1. Ta4NiGa in P4/nbm, tetragonal: r²SCAN shear modulus 115 GPa, Young's modulus 291 GPa
2. CsCrN2 in Fd-3m, cubic: r²SCAN shear modulus 52 GPa, Young's modulus 135 GPa
3. Ni2GaAs in P2_1/c, monoclinic: r²SCAN shear modulus 62 GPa, Young's modulus 162 GPa
4. Ca5Bi2Se2S6 in P-3m1, trigonal: r2SCAN+rVV10 shear modulus 29 GPa, Young's modulus 73 GPa
5. pyrochlore Y2V2O7: r²SCAN shear modulus 95 GPa, Young's modulus 247 GPa
6. AgHg2GaS4 in I-42m, tetragonal: r²SCAN shear modulus 17 GPa, Young's modulus 46 GPa
7. Sr3Fe2O7 in Cmcm: r²SCAN shear modulus 80 GPa, Young's modulus 201 GPa
8. Hf3Cr2Ga6 in Pmmn, orthorhombic: r²SCAN shear modulus 72.6 GPa, Young's modulus 179 GPa